Calculated properties

At the SevenNet-0 (machine-learned potential) level, HfTi<sub>2</sub>IrAu<sub>2</sub>Al<sub>3</sub> (Amm2, No. 38) shows a formation enthalpy of -0.66 eV per atom.
At the GGA-PBEsol level, Na<sub>3</sub>VS<sub>2</sub>Se<sub>2</sub> (Fmm2, No. 42) shows a formation enthalpy of -0.96 eV per atom.
At the GGA-PBEsol level, K<sub>2</sub>SCl<sub>4</sub> (I4/mmm, No. 139) shows a formation enthalpy of -1.23 eV per atom.
According to MS0, ordered In<sub>0.5</sub>AlGa<sub>0.5</sub>NSb (Pm, No. 6) has a formation enthalpy of -0.23 eV per atom.
According to PET-OMat-S (machine-learned potential), MnGa<sub>2</sub> (P6/mmm, No. 191) (remark: doubtful: it relaxed to a cell whose proportions differ from the given one's by over 8%) has a formation enthalpy of 0.07 eV per atom.
According to HSE06 hybrid DFT, MgIn<sub>2</sub>SnAs<sub>4</sub> (I-42m, No. 121) has a formation enthalpy of -0.38 eV per atom.
At the GGA-PBEsol level, ordered BaSi<sub>0.5</sub>Ge<sub>0.5</sub>O<sub>3</sub> (P2<sub>1</sub>, No. 4) shows a formation enthalpy of -2.69 eV per atom.
According to r2SCAN meta-GGA, RbNaZnSe<sub>2</sub> (I-4m2, No. 119) has a formation enthalpy of -1.09 eV per atom.